Computed values

## orthorhombic HfZrTiN3 [No. 44], neutral Zr vacancy (VZr), 30-atom cell, from the pure elements
SCAN results
remark: doubtful: it includes the strain energy of another functional's geometry
defect formation energy: 2.25 eV